DFT results

4H-SiC, C on the Si site paired with P replacing Si, 4H polytype, charge 0, spin 1/2, on the quasi-cubic site of Si and the quasi-cubic site of Si, about C1 symmetry by PBEsol on HSE06 geometries (remark: this charge is never the stable one) → N↑ − N↓ summed over all C atoms 0.69 electrons, N↑ − N↓ summed over all P atoms 0.01 electrons, N↑ − N↓ summed over all Si atoms 0.31 electrons
cubic diamond (C), substitutional S dopant, charge -1, spin 1/2, about C2v symmetry by PBEsol on HSE06 geometries (remark: probably depends on the cell's size) → N↑ − N↓ summed over all C atoms 0.79 electrons, N↑ − N↓ summed over all S atoms 0.21 electrons